Computed values

Task: estimate the DFT-HSE06 result for P on Si's site next to interstitial N in 4H-SiC (P63mc) (in its lowest form at each charge) (remark: not checked against measurements).
Answer: lowest principal value of the elastic dipole (positive if it expands the crystal) (charge 0) -1.9 eV, middle principal value of the elastic dipole (positive if it expands the crystal) (charge 0) 2.9 eV and highest principal value of the elastic dipole (positive if it expands the crystal) (charge 0) 33.7 eV

Q: What does DFT-HSE06 give for the Ge_Al–Oᵢ center in α-Al₂O₃ (most stable geometry for each charge state) (remark: not checked against measurements)?
A: The lowest principal value of the elastic dipole (positive if it expands the crystal) (charge -3, Fermi level at the valence band top) is 18.1 eV, the middle principal value of the elastic dipole (positive if it expands the crystal) (charge -3, Fermi level at the valence band top) is 49.7 eV and the highest principal value of the elastic dipole (positive if it expands the crystal) (charge -3, Fermi level at the valence band top) is 54.4 eV.